Simulation summary

r2SCAN+D3(BJ)-ATM predicts that ZnGa<sub>2</sub>S<sub>2</sub>Te<sub>2</sub> in P1 has a m<sub>e</sub>* of 0.19 m_0.

DFT (PBEsol) gives MgY2SiO6 in I4/m a m<sub>e</sub>* of 0.66 m_0.

HISS predicts that LiCd<sub>2</sub>GaO<sub>4</sub> in I-42m has a m<sub>e</sub>* of 0.33 m_0.

DFT (PBEsol) gives KCdYF<sub>6</sub> in P312 a m<sub>e</sub>* of 0.66 m_0.

PBEsol+D3 predicts that K2SiGeH6 in Pm has a m<sub>e</sub>* of 1.04 m_0.

DFT (PBEsol) predicts that BaScGaTe<sub>4</sub> in P-42m has a m<sub>e</sub>* of 0.50 m_0.

LDA (VWN) predicts that FrKCl<sub>2</sub> in R-3m has a m<sub>e</sub>* of 0.38 m_0.

HLE16 gives NaAgF<sub>2</sub> in P6<sub>3</sub>/mmc a m<sub>e</sub>* of 0.82 m_0.

r2SCAN meta-GGA predicts that ZrGe<sub>2</sub>O<sub>6</sub> in P-31m (remark: doubtful) has a m<sub>e</sub>* of 0.91 m_0.

SCAN gives LiTaOsPb in F-43m (remark: doubtful) a m<sub>e</sub>* of 0.49 m_0.

GAM gives B<sub>6</sub>PAs<sub>3</sub>Sb<sub>2</sub> in P3m1 a m<sub>e</sub>* of 0.40 m_0.

DFT (PBEsol) predicts that ordered AlP<sub>0.8</sub>Sb<sub>0.2</sub> in Cm (remark: doubtful) has a m<sub>e</sub>* of 0.32 m_0.